Simulation summary

| Formula | Symmetry | System | Method | Result |
|---|---|---|---|---|
| N5Sc3Y2 | - | (100) slab, slab thickness ca. 10 Å, Miller indices {211} referred to the underlying cubic lattice | PBEsol | theoretical E_g (direct) 0.380 eV |
| rhombohedral AlBiO3 | R3c | neutral hydrogen in an interstitial position, 40-site supercell | PBE+D3 | theoretical widest gap in the density of states around E_F 2.436 eV; theoretical E_gap (HOMO-LUMO) 0.000 eV |
| rhombohedral AsI6Sb | R3 | - | PBE0@PBE | theoretical VBM–CBM gap 3.32 eV |
| monoclinic Ag2Pd | C2/m | - | SevenNet-0 (machine-learned potential) | ΔH_f -0.06 eV per atom |
| orthorhombic LaTh3Zn2 | Fmm2 | - | PET-MAD-S 1.6 (machine-learned potential) | K_0 56 GPa |
| orthorhombic CoNi2Si6 | Immm | - | r2SCAN | volume 12.7 Å³/atom |
| In2GaAs2Sb | P-3m1 | under -0.8% of biaxial strain in the (0001) plane (on the ordered crystal's own axes) | r2SCAN | near-Fermi-level density of states (DOS, window half-width ≈ 0.4 eV) 0.443 states/eV per atom |
| orthorhombic HgMg2(100) surface | Pnma | 6.1 Å thick | PBEsol | avg. NN distance r_NN 2.853 Å; height difference between the highest and lowest nuclei in the film 4.473 Å; closest atom–atom distance 2.813 Å |